DFT results

formula & system & method & remark & energy of the transition state less that on the clean surface, both relative to the gas [eV] \\
\hline
the reaction Mo((CH3)3CN)2(N(CH3)2)2* → Mo((CH3)3CN)(N(CH3)2)2* + (CH3)3CN* on Mo(110) precovered with 3.4 N(CH3)2 per nm² & 1.75 nm² cell & rev-vdW-DF2 & this method missed its lab check on clean surfaces' barriers; it binds differently on the clean surface & 4.85 \\